Simulation summary

hydrogen interstitial (H_i) in a-In-Hf-Zn-O with In:Hf:Zn = 3:1:2, site-averaged value by HISS + transition-state theory with r2SCAN prefactors (remark: a learned potential made the glass; not checked against measurements; in r2SCAN it would probably ionise first at some sites) -> log10 of the lowest-barrier hop's rate per second (charge -1, H moves among the metals, at 100 °C) -0.3, log10 of the lowest-barrier hop's rate per second (charge -1, H moves among the metals, at 250 °C) 3.5, log10 of the lowest-barrier hop's rate per second (charge -1, H moves among the metals, at 400 °C) 5.6
vacant O site in amorphous In–Hf oxide (In:Hf = 5:1), site-averaged value by DD-PBE0 + transition-state theory with r2SCAN prefactors (remark: a learned potential made the glass; not checked against measurements; leaves out hops that are too fast for the theory, which lowers the mean) -> log10 of the lowest-barrier hop's rate per second (charge +2, the vacancy moves, at 100 °C) 4.7, log10 of the lowest-barrier hop's rate per second (charge +2, the vacancy moves, at 250 °C) 7.0, log10 of the lowest-barrier hop's rate per second (charge +2, the vacancy moves, at 400 °C) 8.1